Relaxed structures from a DFT study of Os on Au's site at the 1/2⟨110⟩ 60° dislocation in Au (Fm-3m)

They can include metastable forms and reference structures, such as a clean host or a free molecule. Learned potentials proposed many of the starting structures, and made any amorphous part.

The defect in the dipole's cell (Au629Os), relaxed in PBEsol with the first 426 atoms held:
630
Lattice="43.9403 0 -0.7218 1.2405 28.2963 0.7132 0 0 8.6613" pbc="T T T"
Au 36.045 0.956 -0.277
Au 20.598 1.246 -0.286
Au 27.482 3.318 -0.309
Au 32.586 3.256 -0.284
Au 22.343 3.484 -0.265
Au 42.462 10.467 -0.264
Au 44.093 12.923 -0.321
Au 37.706 3.279 -0.156
Au 29.203 5.614 -0.243
Au 34.266 5.583 -0.192
Au 24.117 5.735 -0.234
Au 30.933 7.942 -0.177
Au 25.957 8.037 -0.189
Au 40.888 8.031 -0.162
Au 37.557 10.347 -0.157
Au 39.202 12.779 -0.186
Au 40.848 15.215 -0.201
Au 42.473 17.647 -0.219
Au 41.219 1.049 -0.068
Au 39.33 5.637 -0.109
Au 35.922 7.942 -0.146
Au 42.842 3.41 -0.025
Au 3.418 10.666 0.269
Au 1.867 8.208 0.388
Au 1.799 15.387 0.369
Au 20.11 27.293 0.397
Au 40.818 26.998 0.543
Au 42.774 22.468 0.58
Au 0.494 5.775 0.713
Au 44.384 24.811 0.692
Au 2.457 1.239 0.805
Au 4.097 3.591 0.917
Au 7.662 1.351 1.085
Au 30.035 3.273 1.136
Au 18.012 1.334 1.193
Au 12.848 1.4 1.218
Au 35.143 3.259 1.212
Au 24.919 3.391 1.15
Au 19.751 3.582 1.217
Au 31.735 5.588 1.218
Au 26.666 5.664 1.198
Au 21.545 5.822 1.233
Au 5.761 5.899 1.224
Au 43.357 8.107 1.224
Au 40.011 10.398 1.245
Au 41.647 12.837 1.196
Au 43.294 15.285 1.17
Au 38.634 0.983 1.28
Au 9.334 3.659 1.262
Au 14.542 3.7 1.284
Au 36.798 5.597 1.295
Au 16.305 5.97 1.303
Au 33.429 7.931 1.283
Au 28.44 7.978 1.257
Au 38.409 7.977 1.301
Au 23.492 8.119 1.263
Au 18.646 8.322 1.307
Au 41.597 20.023 1.274
Au 43.805 1.14 1.448
Au 40.27 3.332 1.357
Au 41.872 5.698 1.374
Au 11.007 5.981 1.366
Au 9.122 8.33 1.445
Au 13.89 8.419 1.369
Au 20.42 10.669 1.357
Au 15.572 10.831 1.417
Au 10.721 10.801 1.496
Au 12.356 13.234 1.533
Au 17.24 13.196 1.471
Au 18.917 15.545 1.533
Au 4.005 22.616 1.545
Au 2.067 27.171 1.468
Au 5.866 10.718 1.619
Au 7.485 13.149 1.627
Au 9.132 15.587 1.625
Au 14.023 15.634 1.564
Au 10.79 18.008 1.618
Au 15.715 18.008 1.606
Au 7.477 20.34 1.625
Au 12.456 20.394 1.639
Au 9.081 22.722 1.625
Au 5.604 24.982 1.56
Au 7.237 27.334 1.633
Au 4.296 8.295 1.67
Au 4.246 15.476 1.737
Au 5.88 17.917 1.686
Au 2.531 20.204 1.712
Au 17.445 20.357 1.665
Au 14.144 22.739 1.703
Au 10.732 25.063 1.705
Au 0.971 10.565 1.813
Au 2.598 13.026 1.765
Au 0.98 17.745 1.847
Au 15.841 25.058 1.786
Au 12.407 27.382 1.825
Au 17.54 27.356 1.858
Au 41.772 24.726 1.986
Au 43.414 27.073 2.108
Au 1.488 3.501 2.22
Au 3.093 5.848 2.314
Au 5.052 1.319 2.366
Au 36.045 0.956 2.61
Au 20.598 1.246 2.601
Au 10.262 1.38 2.627
Au 27.482 3.318 2.578
Au 32.586 3.256 2.603
Au 22.343 3.484 2.622
Au 6.723 3.623 2.591
Au 29.203 5.614 2.644
Au 42.462 10.467 2.623
Au 44.093 12.923 2.566
Au 44.024 20.101 2.555
Au 15.429 1.388 2.66
Au 37.706 3.279 2.731
Au 11.938 3.695 2.737
Au 17.148 3.66 2.698
Au 34.266 5.583 2.695
Au 24.117 5.735 2.653
Au 18.942 5.908 2.709
Au 30.933 7.942 2.711
Au 35.922 7.942 2.741
Au 25.957 8.037 2.698
Au 40.888 8.031 2.725
Au 21.054 8.219 2.725
Au 37.557 10.347 2.73
Au 39.202 12.779 2.701
Au 40.848 15.215 2.687
Au 42.473 17.647 2.668
Au 41.219 1.049 2.819
Au 39.33 5.637 2.779
Au 8.383 5.939 2.796
Au 13.651 5.997 2.784
Au 11.514 8.386 2.846
Au 16.263 8.397 2.781
Au 17.998 10.77 2.828
Au 42.842 3.41 2.863
Au 13.146 10.839 2.897
Au 19.678 13.114 2.891
Au 14.798 13.238 2.943
Au 1.439 22.538 2.922
Au 3.031 24.902 2.941
Au 6.713 8.3 2.967
Au 8.297 10.752 2.992
Au 9.92 13.196 3.019
Au 11.576 15.624 3.033
Au 16.472 15.608 2.99
Au 18.173 17.963 3.049
Au 6.548 22.679 3.028
Au 4.653 27.264 2.984
Au 5.044 13.1 3.134
Au 6.69 15.538 3.118
Au 8.333 17.971 3.086
Au 13.252 18.023 3.052
Au 4.998 20.283 3.091
Au 9.963 20.378 3.069
Au 14.952 20.387 3.098
Au 11.613 22.74 3.112
Au 8.168 25.039 3.072
Au 3.418 10.666 3.156
Au 3.428 17.845 3.199
Au 16.676 22.719 3.165
Au 18.393 25.019 3.232
Au 13.289 25.069 3.204
Au 9.827 27.364 3.191
Au 1.867 8.208 3.275
Au 1.799 15.387 3.256
Au 20.11 27.293 3.284
Au 14.975 27.384 3.3
Au 40.818 26.998 3.43
Au 42.774 22.468 3.467
Au 0.494 5.775 3.6
Au 44.384 24.811 3.579
Au 2.457 1.239 3.692
Au 4.097 3.591 3.804
Au 7.662 1.351 3.972
Au 30.035 3.273 4.023
Au 24.919 3.391 4.037
Au 18.012 1.334 4.08
Au 12.848 1.4 4.105
Au 35.143 3.259 4.099
Au 19.751 3.582 4.104
Au 9.334 3.659 4.149
Au 31.735 5.588 4.105
Au 26.666 5.664 4.085
Au 21.545 5.822 4.12
Au 5.761 5.899 4.111
Au 28.44 7.978 4.144
Au 43.357 8.107 4.111
Au 40.011 10.398 4.132
Au 41.647 12.837 4.083
Au 43.294 15.285 4.057
Au 38.634 0.983 4.167
Au 40.27 3.332 4.244
Au 14.542 3.7 4.171
Au 36.798 5.597 4.182
Au 16.305 5.97 4.191
Au 33.429 7.931 4.17
Au 38.409 7.977 4.188
Au 23.492 8.119 4.15
Au 18.646 8.322 4.194
Au 20.42 10.669 4.245
Au 41.597 20.023 4.161
Au 43.805 1.14 4.335
Au 41.872 5.698 4.261
Au 11.007 5.981 4.253
Au 9.122 8.33 4.332
Au 13.89 8.419 4.257
Au 15.572 10.831 4.304
Au 10.721 10.801 4.383
Au 12.356 13.234 4.42
Au 17.24 13.196 4.358
Au 18.917 15.545 4.42
Au 4.005 22.616 4.433
Au 5.604 24.982 4.447
Au 2.067 27.171 4.355
Au 5.866 10.718 4.506
Au 7.485 13.149 4.514
Au 9.132 15.587 4.512
Au 14.023 15.634 4.451
Au 10.79 18.008 4.505
Au 15.715 18.008 4.493
Au 7.477 20.34 4.512
Au 12.456 20.394 4.526
Au 9.081 22.722 4.512
Au 7.237 27.334 4.52
Au 4.296 8.295 4.557
Au 4.246 15.476 4.624
Au 5.88 17.917 4.573
Au 2.531 20.204 4.599
Au 17.445 20.357 4.552
Au 14.144 22.739 4.59
Au 10.732 25.063 4.592
Au 0.971 10.565 4.7
Au 2.598 13.026 4.652
Au 0.98 17.745 4.734
Au 15.841 25.058 4.673
Au 12.407 27.382 4.712
Au 17.54 27.356 4.746
Au 41.772 24.726 4.873
Au 43.414 27.073 4.996
Au 1.488 3.501 5.107
Au 3.093 5.848 5.201
Au 5.052 1.319 5.253
Au 44.024 20.101 5.442
Au 36.045 0.956 5.497
Au 20.598 1.246 5.488
Au 10.262 1.38 5.514
Au 15.429 1.388 5.547
Au 27.482 3.318 5.465
Au 32.586 3.256 5.49
Au 22.343 3.484 5.51
Au 6.723 3.623 5.478
Au 29.203 5.614 5.531
Au 24.117 5.735 5.54
Au 42.462 10.467 5.51
Au 44.093 12.923 5.453
Au 37.706 3.279 5.618
Au 11.938 3.695 5.624
Au 17.148 3.66 5.586
Au 34.266 5.583 5.582
Au 18.942 5.908 5.596
Au 30.933 7.942 5.598
Au 35.922 7.942 5.628
Au 25.957 8.037 5.586
Au 40.888 8.031 5.612
Au 21.054 8.219 5.612
Au 37.557 10.347 5.617
Au 39.202 12.779 5.588
Au 40.848 15.215 5.574
Au 42.473 17.647 5.555
Au 41.219 1.049 5.706
Au 39.33 5.637 5.666
Au 8.383 5.94 5.683
Au 13.651 5.997 5.671
Au 11.514 8.386 5.733
Au 16.263 8.397 5.668
Au 17.998 10.77 5.715
Au 42.842 3.41 5.75
Au 13.145 10.839 5.784
Au 19.678 13.114 5.778
Au 14.798 13.238 5.83
Au 1.439 22.538 5.809
Au 3.031 24.902 5.828
Au 6.713 8.3 5.855
Au 8.297 10.752 5.879
Au 9.92 13.196 5.906
Au 11.576 15.624 5.92
Au 16.472 15.608 5.877
Au 13.252 18.023 5.939
Au 18.173 17.963 5.936
Au 6.548 22.679 5.916
Au 4.653 27.264 5.871
Au 3.418 10.666 6.043
Au 5.044 13.1 6.021
Au 6.69 15.538 6.005
Au 8.333 17.971 5.973
Au 4.998 20.283 5.978
Au 9.963 20.378 5.956
Au 14.952 20.387 5.985
Au 11.613 22.74 5.999
Au 8.168 25.039 5.959
Au 1.799 15.387 6.143
Au 3.428 17.845 6.086
Au 16.676 22.719 6.052
Au 18.393 25.019 6.119
Au 13.289 25.069 6.091
Au 9.827 27.364 6.078
Au 1.867 8.208 6.162
Au 20.11 27.293 6.171
Au 14.975 27.384 6.187
Au 40.818 26.998 6.317
Au 42.774 22.468 6.354
Au 0.494 5.775 6.487
Au 44.384 24.811 6.466
Au 2.457 1.239 6.579
Au 4.097 3.591 6.692
Au 7.662 1.351 6.859
Au 30.035 3.273 6.91
Au 24.919 3.391 6.925
Au 43.294 15.285 6.944
Au 18.012 1.334 6.968
Au 12.848 1.4 6.992
Au 35.143 3.259 6.987
Au 19.751 3.582 6.991
Au 9.334 3.659 7.037
Au 31.735 5.588 6.992
Au 26.666 5.664 6.973
Au 21.545 5.822 7.007
Au 5.761 5.899 6.998
Au 28.44 7.978 7.031
Au 23.492 8.119 7.038
Au 43.357 8.107 6.999
Au 40.011 10.398 7.019
Au 41.647 12.837 6.971
Au 41.597 20.023 7.048
Au 38.634 0.983 7.053
Au 40.27 3.332 7.131
Au 14.542 3.7 7.058
Au 36.798 5.597 7.069
Au 41.872 5.698 7.149
Au 11.007 5.981 7.14
Au 16.305 5.97 7.078
Au 33.429 7.931 7.057
Au 38.409 7.977 7.075
Au 18.646 8.322 7.081
Au 13.89 8.419 7.144
Au 20.42 10.669 7.131
Au 43.805 1.14 7.223
Au 9.122 8.33 7.219
Au 15.572 10.831 7.191
Au 17.24 13.196 7.245
Au 2.067 27.171 7.242
Au 10.721 10.801 7.27
Au 12.356 13.234 7.307
Au 18.917 15.545 7.307
Au 14.023 15.634 7.338
Au 4.005 22.616 7.32
Au 5.604 24.982 7.334
Au 4.296 8.295 7.444
Au 5.866 10.718 7.393
Au 7.485 13.149 7.402
Au 9.132 15.587 7.399
Au 10.79 18.008 7.392
Au 15.715 18.008 7.38
Au 7.477 20.34 7.399
Au 12.456 20.394 7.413
Au 17.445 20.357 7.439
Au 9.081 22.722 7.399
Au 7.237 27.334 7.407
Au 2.598 13.026 7.539
Au 4.246 15.476 7.511
Au 5.88 17.917 7.461
Au 2.531 20.204 7.486
Au 14.144 22.739 7.477
Au 10.732 25.063 7.479
Au 0.971 10.565 7.586
Au 0.98 17.745 7.621
Au 15.841 25.058 7.56
Au 12.407 27.382 7.599
Au 17.54 27.356 7.633
Au 41.772 24.726 7.76
Au 43.414 27.073 7.883
Au 1.488 3.502 7.994
Au 5.052 1.319 8.14
Au 3.093 5.848 8.088
Au 44.024 20.101 8.33
Au 10.262 1.38 8.401
Au 15.429 1.388 8.434
Au 6.723 3.623 8.365
Au 11.938 3.695 8.511
Au 17.148 3.66 8.472
Au 18.942 5.908 8.483
Au 21.054 8.219 8.499
Au 8.383 5.939 8.569
Au 13.651 5.997 8.558
Au 11.514 8.386 8.62
Au 16.263 8.397 8.555
Au 17.998 10.77 8.602
Au 6.713 8.3 8.741
Au 13.146 10.839 8.671
Au 19.678 13.114 8.665
Au 14.798 13.238 8.717
Au 1.439 22.538 8.695
Au 3.031 24.902 8.715
Au 8.297 10.752 8.766
Au 9.92 13.196 8.793
Au 11.576 15.624 8.807
Au 16.472 15.608 8.764
Au 13.252 18.023 8.826
Au 18.173 17.963 8.823
Au 9.963 20.378 8.843
Au 6.548 22.679 8.802
Au 8.168 25.039 8.846
Au 4.653 27.264 8.757
Au 5.044 13.1 8.908
Au 6.69 15.538 8.892
Au 8.333 17.971 8.86
Au 4.998 20.283 8.865
Au 14.952 20.387 8.872
Au 11.613 22.74 8.886
Au 16.676 22.719 8.939
Au 3.428 17.845 8.973
Au 18.393 25.019 9.006
Au 13.289 25.069 8.977
Au 9.827 27.364 8.965
Au 14.975 27.384 9.074
Au 30.895 0.94 -0.378
Au 25.77 1.041 -0.361
Au 32.636 10.305 -0.126
Au 27.719 10.379 -0.124
Au 29.419 12.733 -0.062
Au 34.315 12.697 -0.103
Au 35.974 15.123 -0.088
Au 37.599 17.57 -0.059
Au 24.547 12.911 -0.034
Au 31.096 15.098 -0.011
Au 26.233 15.272 0.038
Au 32.777 17.465 0.029
Au 39.174 20.023 -0.028
Au 21.356 15.454 0.075
Au 27.925 17.634 0.099
Au 23.058 17.796 0.144
Os 29.644 19.888 0.137
Au 34.372 19.934 0.087
Au 32.202 22.33 0.145
Au 37.485 22.381 0.128
Au 24.855 20.137 0.194
Au 19.935 20.301 0.223
Au 26.873 22.457 0.213
Au 28.725 24.644 0.215
Au 33.911 24.619 0.19
Au 21.752 22.605 0.269
Au 39.146 24.697 0.32
Au 23.524 24.865 0.301
Au 30.44 26.932 0.262
Au 35.597 26.935 0.293
Au 25.277 27.1 0.319
Au 33.463 0.939 1.093
Au 28.334 0.975 1.064
Au 23.188 1.142 1.116
Au 30.173 10.327 1.32
Au 35.099 10.312 1.309
Au 25.276 10.46 1.323
Au 36.759 12.732 1.305
Au 38.409 15.17 1.305
Au 40.027 17.602 1.317
Au 31.866 12.696 1.366
Au 26.978 12.809 1.391
Au 22.112 13.008 1.426
Au 33.539 15.083 1.402
Au 35.182 17.519 1.438
Au 28.655 15.163 1.456
Au 23.789 15.348 1.499
Au 30.332 17.524 1.5
Au 31.987 19.908 1.535
Au 36.762 19.992 1.492
Au 25.485 17.691 1.567
Au 20.621 17.89 1.6
Au 27.288 20.041 1.589
Au 29.532 22.281 1.574
Au 34.863 22.343 1.564
Au 31.304 24.605 1.642
Au 22.41 20.225 1.659
Au 40.107 22.419 1.681
Au 24.31 22.527 1.693
Au 19.211 22.672 1.725
Au 36.533 24.662 1.659
Au 26.116 24.766 1.707
Au 33.012 26.917 1.705
Au 27.87 26.988 1.726
Au 20.952 24.952 1.774
Au 38.205 26.969 1.828
Au 22.689 27.203 1.806
Au 30.896 0.941 2.508
Au 25.769 1.044 2.524
Au 32.635 10.306 2.762
Au 27.718 10.379 2.762
Au 22.844 10.558 2.781
Au 29.419 12.735 2.823
Au 34.315 12.697 2.785
Au 35.975 15.122 2.801
Au 37.6 17.57 2.83
Au 24.542 12.898 2.852
Au 31.092 15.11 2.872
Au 26.217 15.234 2.924
Au 32.75 17.494 2.917
Au 39.177 20.023 2.859
Au 21.355 15.454 2.962
Au 27.892 17.562 2.995
Au 23.057 17.795 3.029
Au 29.644 19.906 2.995
Au 34.364 19.938 2.97
Au 32.223 22.326 3.031
Au 37.488 22.382 3.016
Au 24.868 20.134 3.078
Au 19.932 20.3 3.109
Au 26.916 22.43 3.101
Au 28.734 24.635 3.096
Au 33.925 24.626 3.076
Au 30.438 26.933 3.148
Au 21.755 22.606 3.158
Au 39.146 24.697 3.208
Au 23.525 24.866 3.189
Au 35.602 26.94 3.18
Au 25.28 27.097 3.207
Au 33.463 0.941 3.981
Au 28.334 0.973 3.951
Au 23.188 1.144 4.002
Au 30.174 10.326 4.205
Au 35.098 10.314 4.197
Au 25.275 10.455 4.211
Au 36.76 12.731 4.192
Au 38.409 15.169 4.192
Au 40.028 17.602 4.204
Au 31.865 12.703 4.253
Au 26.977 12.797 4.281
Au 22.11 13.008 4.314
Au 28.656 15.138 4.346
Au 33.532 15.096 4.284
Au 35.172 17.524 4.321
Au 23.786 15.345 4.388
Au 30.322 17.504 4.402
Au 31.992 19.907 4.447
Au 36.765 19.991 4.378
Au 25.473 17.686 4.456
Au 20.623 17.89 4.487
Au 27.278 20.017 4.496
Au 22.407 20.225 4.543
Au 29.578 22.326 4.495
Au 34.865 22.341 4.451
Au 31.321 24.617 4.526
Au 36.533 24.662 4.546
Au 40.11 22.419 4.569
Au 24.321 22.523 4.575
Au 19.209 22.672 4.611
Au 26.126 24.761 4.589
Au 33.016 26.921 4.593
Au 27.87 26.991 4.611
Au 20.951 24.953 4.661
Au 38.204 26.968 4.715
Au 22.689 27.205 4.693
Au 30.896 0.941 5.396
Au 25.769 1.043 5.414
Au 32.636 10.305 5.648
Au 27.718 10.377 5.65
Au 22.845 10.56 5.668
Au 29.42 12.73 5.713
Au 34.314 12.702 5.67
Au 24.543 12.898 5.741
Au 35.974 15.124 5.684
Au 37.598 17.57 5.712
Au 39.176 20.024 5.748
Au 31.091 15.112 5.771
Au 26.217 15.235 5.812
Au 21.356 15.454 5.85
Au 32.749 17.492 5.811
Au 27.894 17.562 5.866
Au 23.058 17.797 5.92
Au 29.638 19.917 5.944
Au 34.361 19.938 5.864
Au 32.227 22.328 5.916
Au 37.487 22.382 5.901
Au 24.866 20.135 5.97
Au 19.933 20.3 5.998
Au 26.909 22.433 5.976
Au 21.753 22.606 6.041
Au 28.733 24.638 5.992
Au 33.926 24.628 5.965
Au 30.438 26.932 6.036
Au 39.146 24.697 6.095
Au 23.525 24.866 6.072
Au 35.603 26.94 6.068
Au 25.278 27.1 6.092
Au 28.334 0.973 6.838
Au 33.464 0.939 6.869
Au 23.187 1.144 6.889
Au 30.174 10.326 7.093
Au 35.099 10.314 7.082
Au 25.275 10.457 7.1
Au 31.866 12.698 7.138
Au 36.76 12.732 7.079
Au 38.408 15.17 7.079
Au 40.026 17.603 7.09
Au 26.977 12.805 7.17
Au 22.112 13.009 7.202
Au 33.539 15.087 7.17
Au 28.655 15.154 7.236
Au 35.182 17.521 7.204
Au 23.79 15.35 7.277
Au 30.328 17.526 7.306
Au 25.487 17.696 7.343
Au 36.761 19.992 7.263
Au 34.863 22.342 7.339
Au 20.621 17.889 7.374
Au 31.983 19.915 7.358
Au 27.286 20.055 7.404
Au 22.409 20.225 7.429
Au 29.522 22.286 7.414
Au 31.304 24.605 7.409
Au 36.531 24.661 7.435
Au 40.108 22.418 7.456
Au 24.308 22.527 7.458
Au 19.21 22.672 7.498
Au 26.114 24.769 7.471
Au 20.952 24.952 7.548
Au 33.013 26.918 7.48
Au 27.869 26.989 7.499
Au 38.204 26.968 7.603
Au 22.689 27.203 7.58
Au 22.845 10.56 8.555
